First-principles data

With r2SCAN, we obtain for EuCuSn2 (space group Cmcm) a Cu–Sn nearest-neighbor distance of 2.53 Å and a Eu–Sn nearest-neighbor distance of 3.42 Å.

With r²SCAN+rVV10, we obtain for US2Cl2 (space group C2/m) a closest S–S contact distance of 2.06 Å and a U–Cl nearest-neighbor distance of 2.71 Å.

With r2SCAN, we obtain for Ho2OsB6 (space group Pbam) a closest B–B contact distance of 1.72 Å, an Os–B nearest-neighbor distance of 2.33 Å and a Ho–B nearest-neighbor distance of 2.59 Å.

With r²SCAN+rVV10, we obtain for CuPdBr6 (space group C2/m) a Cu–Br nearest-neighbor distance of 2.44 Å and a Pd–Br nearest-neighbor distance of 2.48 Å.

Calculations on K2UZrS4 (space group P2/m) with r2SCAN yield a Zr–S nearest-neighbor distance of 2.65 Å, a U–S nearest-neighbor distance of 2.78 Å and a K–S nearest-neighbor distance of 3.09 Å.

With r²SCAN+rVV10, we obtain for BiInTe (space group Pnma) an In–Te nearest-neighbor distance of 2.85 Å and a Bi–In nearest-neighbor distance of 2.89 Å.

With r²SCAN+rVV10, we obtain for Li3NpCl8 (space group R-3m) a Li–Cl nearest-neighbor distance of 2.42 Å and a Np–Cl nearest-neighbor distance of 2.52 Å.

With r2SCAN, we obtain for MnFePt6 (space group P4/mmm) a Fe–Pt nearest-neighbor distance of 2.74 Å, a closest Pt–Pt contact distance of 2.74 Å and a Mn–Pt nearest-neighbor distance of 2.75 Å.

With r2SCAN, we obtain for Sr2Pb2HoCu3O8 (space group P21/c) a Cu–O nearest-neighbor distance of 1.86 Å, a Pb–O nearest-neighbor distance of 2.17 Å, a Ho–O nearest-neighbor distance of 2.38 Å and a Sr–O nearest-neighbor distance of 2.64 Å.

Calculations on MgInIO6 (space group P-31c) with r2SCAN yield an I–O nearest-neighbor distance of 1.89 Å, an In–O nearest-neighbor distance of 2.16 Å and a Mg–O nearest-neighbor distance of 2.18 Å.

With r2SCAN, we obtain for CeHf2N4 (space group Cmcm) a Hf–N nearest-neighbor distance of 2.17 Å and a Ce–N nearest-neighbor distance of 2.27 Å.

With r2SCAN, we obtain for LaPtSi (space group P213) a Pt–Si nearest-neighbor distance of 2.36 Å and a La–Si nearest-neighbor distance of 3.14 Å.